Calculated properties

With r²SCAN on r²SCAN+rVV10 geometries, we obtain for the adsorbed product of the step InMe3 → InMe2* + Me* on bare W(110) (coverage 0.88 per nm²) (remark: the product may have lower forms) a work function of the adsorbate-covered surface of 4.46 eV. With r²SCAN on r²SCAN+rVV10 geometries, we obtain for intact adsorbed PCl3 on pristine Ir(111) (θ = 0.98 nm⁻²) (remark: at best metastable, as a reacted form is lower) a work function of the adsorbate-covered surface of 5.14 eV. Calculations on intact adsorbed 2,2,6,6-tetramethyl-3,5-heptanedione (enol) on bare Mo(110) (coverage 0.65 per nm²) with r²SCAN on r²SCAN+rVV10 geometries yield a work function of the adsorbate-covered surface of 3.52 eV. With r²SCAN on r²SCAN+rVV10 geometries, we obtain for intact adsorbed AsH2(tBu) on pristine Cu(111) (θ = 1.14 nm⁻²) a work function of the adsorbate-covered surface of 3.59 eV.